formula; symmetry; system; method; remark; substitution energy [eV]
TaCr2; Fd-3m; Cd substituting for Ta, 1 in 8; DFT (LDA); -; 1.5
MgAl2Se4; -; In substituting for Al (In(Al)) in a sheet, 1 in every 8 substituted; DFT-r2SCAN; -; 0.8
Li2AgTlCl6; R3; Al substituting for Tl, 1 in 4; DFT-HSE06; -; -3.5
Pb6SSe2Te3; P1; Bi substituting for Te (site 2 of 3), 1 in 6; mBEEF; doubtful: it includes the strain energy of another functional's geometry; 1.5
Te4O9; R-3; Pd substituting for Te (6-fold site), 1 in 8; DFT-r2SCAN; doubtful: it includes the strain energy of another functional's geometry; 5.2
trigonal Ga6N4PAs; P3m1, no. 156; Sn substituting for Ga (Sn(Ga)) (site 5 of 6), 1 in every 18 substituted; DFT-PBEsol; -; 1.4
rhombohedral Ti8SiC3; R-3m, no. 166; Hf substituting for Ti (Hf(Ti)) (3-fold site), 1 in every 16 substituted; DFT-HSE06; -; -0.4
triclinic SnGe8Si3; P1, no. 1; Al substituting for Ge (Al(Ge)) (site 6 of 8), 1 in every 16 substituted; r2SCAN+rVV10; -; 0.5
tetragonal BaSrAg2Te2F2; P4mm, no. 99; H substituting for F (H(F)), 1 in every 8 substituted; DFT-PBEsol; -; 4.9
monoclinic CuZnF5; C2/c, no. 15; Cl substituting for F (Cl(F)) (site 1 of 3), 1 in every 20 substituted; SevenNet-l3i5 (machine-learned potential); not the ground state; 1.7
CdHg3Se3Te; R3m; Zn substituting for Hg, 1 in 12; optB88-vdW; doubtful: it includes the strain energy of another functional's geometry; -1.0
hexagonal Mn3SnGe2; P6/mmm, no. 191; In substituting for Ge (In(Ge)), 1 in every 12 substituted; DFT-r2SCAN; -; 0.6
β-W; -; In on a lattice site (In(W)) (12-fold site), 1 in every 32 substituted; DFT-PBEsol; -; 1.8
Pd3Se8; R-3; Fe substituting for Pd, 1 in 9; DFT-HSE06; doubtful: it includes the strain energy of another functional's geometry; 0.4
Ca4Al6O13; I-43m; Ag substituting for Ca, 1 in 8; PET-OMat-S (machine-learned potential); -; 6.2
hexagonal NaSe; P6_3/mmc, no. 194; Sb substituting for Se (Sb(Se)), 1 in every 16 substituted; optB88-vdW; doubtful: it includes the strain energy of another functional's geometry; 1.7
Cu2CdSnSSe3; Cm; Cl substituting for Se (site 2 of 2), 1 in 12; DFT-r2SCAN; -; 0.1
trigonal Cd7HgSe7Te; P3m1, no. 156; Au substituting for Cd (Au(Cd)) (site 1 of 7), 1 in every 21 substituted; DFT-HSE06; doubtful: it includes the strain energy of another functional's geometry; 2.5
tetragonal ZrPt6Sn; P4/mmm, no. 123; W substituting for Zr (W(Zr)), 1 in every 4 substituted; DFT-r2SCAN; -; 4.2
theta-TaN; -; Cr substituting for Ta (Cr(Ta)), 1 in every 18 substituted; MACE-MPA-0 (machine-learned potential); -; 1.5
zinc-blende MgSe; F-43m, no. 216; Te substituting for Mg (Te(Mg)), 1 in every 27 substituted; PET-OMat-S (machine-learned potential); -; 3.8
hexagonal Sc5Si3; P6_3/mcm, no. 193; Bi substituting for Si (Bi(Si)), 1 in every 12 substituted; optB88-vdW; doubtful: it includes the strain energy of another functional's geometry; 0.6
post-titanite CaGe2O5; -; vanadium substituting for Ge (6-fold site), 1 in every 8 substituted; DFT-HSE06; doubtful: it includes the strain energy of another functional's geometry; -2.9
Ga4AlP2As3; Imm2; Ge substituting for As (site 2 of 3), 1 in 15; PET-MAD-S 1.6+D3(BJ) (machine-learned potential); -; 1.7